Computed values

one In atom on free-standing monolayer h-BN with a 21.8° tilt boundary of pentagons and heptagons, with B-B bonds
functional: HSE06+rVV10 on r²SCAN+rVV10 geometries
remark: not checked against measurements
ΔE‡ for downward passage through the sheet, relative to the landing site on the upper face: 7.02 eV
activation energy for passing through the sheet from below, starting from the landing site: 6.92 eV